Simulation summary

H atom loss on electron ionization of gas-phase SnH3 (giving the loosely bound complex SnH2⁺ and 2e⁻) was studied in r2SCAN-D4//ωB97X-D3(BJ) (remark: not checked against measurements), where its thermochemical threshold energy at 0 K equals 9.97 eV.